DFT results

With LDA, we obtain for the neutral V$_{S}$ defect in NbMoSSe$_3$ [P3m1, no. 156] (24-atom simulation cell, with respect to the elemental phases) (remark: doubtful: it includes the strain energy of another functional's geometry) an E$_{form}$ of 3.45 eV.

With revTPSS, we obtain for a sheet of ZrSnS$_4$ [P2/m, no. 10] (1L) an electron affinity (EA) of 6.25 eV.

With r²SCAN+rVV10, we obtain for a (100) film of SnSiO$_4$ (thickness t ≈ 9 Å (ordered-cell indices)) an electron affinity (EA) of 5.43 eV.

With PBE+D3(BJ), we obtain for CdZnTe$_2$(11-20) surface [R3m, no. 160] (4.5 Å thick) an E$_{surf}$ of 0.40 J/m².

With LDA, we obtain for the neutral Si$_{Ge}$ defect (site 1 of 2) in Ge$_5$SiN$_8$ [I-4, no. 82] (28-atom supercell) a mean radial displacement of the defect's first coordination shell (positive outward) of -0.088 Å and a largest atomic shift in the host crystal of 0.093 Å.

With PBEsol, we obtain for the As$_{Se}$ defect in Pb$_4$S$_2$SeTe [R3m, no. 160] (1 in every 4 substituted) a calculated largest energy gap near the Fermi level of 0.210 eV and a calculated energy separation between the highest filled and lowest empty states of 0.000 eV.

Calculations on the As$_{S}$ defect (next to 3 Hf) in HfZrS$_2$Se$_2$ [P3m1, no. 156] (1-in-8 doping, with +2.4% equibiaxial strain parallel to (0001)) with r²SCAN+D3(BJ)-ATM (remark: doubtful) yield a calculated largest energy gap near the Fermi level of 0.305 eV.

With PBE, we obtain for the neutral In$_{Al}$ defect in Li$_2$InAlS$_4$ [I-4, no. 82] (32-atom simulation cell, with respect to the elemental phases) (remark: doubtful: it includes the strain energy of another functional's geometry) an E$_{form}$ of 1.63 eV.

Calculations on A-type Y2O3 [P-3m1] with PBEsol yield a calculated minimum direct energy gap of 4.533 eV. In the lab, Y2O3 (Ia-3) shows a band gap of 5.6 eV (approximate).

Calculations on a (11-20) film of TaN (about 7 Å thick, with vanadium in place of the outermost tantalum) with LDA yield a total magnetic moment per atom of 0.25 μB per atom.

With r²SCAN+rVV10, we obtain for LiBiCl2Br2 [Cmmm] an effective mass of electrons of 0.58 m₀.

Calculations on the neutral H$_{i}$ defect in SnSi$_5$C$_6$ [P3m1, no. 156] (36-atom simulation cell, with respect to the elemental phases) with PBE yield an E$_{form}$ of 2.22 eV.

With PBEsol, we obtain for Cs$_2$SnGeBr$_3$Cl$_3$ [Pmmm, no. 47] (remark: doubtful: the gap is so narrow that the bands may be crossed or inverted) a calculated E$_{gap}$ of 0.04 eV.

Calculations on the Mn$_{Zn}$ defect (site 3 of 3) in MgZnO$_2$ [P3m1, no. 156] (16.7% Mn doping) with PBE+U yield a net spin magnetisation per cell of 4.996 μ_B and a largest local spin magnetic moment μ$_{spin}$ of 4.552 μ_B.

Calculations on the Li$_{Na}$ defect in Na$_2$Ti$_2$Sb$_2$O [I4/mmm, no. 139] (1 in every 10 substituted) with PBEsol yield a ΔE$_{sub}$ of -0.21 eV.

With PBEsol, we obtain for PtNiSi [F-43m, no. 216] an average DOS within approximately ±0.2 eV of the Fermi level of 0.512 states/eV per atom, a mean Fermi velocity ⟨v$_F$⟩ of 5.676 10⁵ m/s, a G$_{VRH}$ of 46.34 GPa, a modulus of elasticity (Hill average) of 129.5 GPa, a c$_{11}$ of 249.8 GPa and a c$_{12}$ of 189.2 GPa.

With PBEsol, we obtain for PbCdTe$_2$ [R-3m, no. 166] a c$_{44}$ of 23.76 GPa, a ν (Hill average) of 0.333, an isotropic aggregate V$_P$ of 3.074 km/s, a polycrystalline shear wave velocity of 1.538 km/s and a θ$_D$^el of 165.6 K.

With PBEsol, we obtain for the (001) surface of FeB-type MnB [Pnma] (4.1 Å film) (remark: doubtful) a total magnetic moment per atom of 0.50 μB per atom.

Calculations on the Al$_{Mg}$ defect in ilmenite-type MgSiO$_3$ (1 in every 8 substituted) with PBEsol yield a ΔE$_{sub}$ of 3.89 eV.

With LDA, we obtain for a neutral O vacancy (site 3 of 4) in CdZn3O4 [P3m1] (32-atom cell, from the pure elements) an E$_{form}$ of 2.13 eV.

With PBEsol, we obtain for the (010) surface of Ta2AsP [Imm2] (10.2 Å film) a workfunction of 4.74 eV.

With RPBE, we obtain for the neutral H$_{i}$ defect in GaAl$_5$As$_6$ [P3m1, no. 156] (36-atom simulation cell, with respect to the elemental phases) (remark: doubtful: it includes the strain energy of another functional's geometry) an E$_{form}$ of 1.79 eV.

Calculations on a sheet of InGaSe$_2$ [P-3m1, no. 164] (3-layer slab) with LDA (remark: doubtful) yield a VBM depth below vacuum of 5.61 eV.

Calculations on a (010) film of NiGe (about 10 Å thick, with palladium in place of the outermost nickel) with LDA yield a workfunction of 4.97 eV.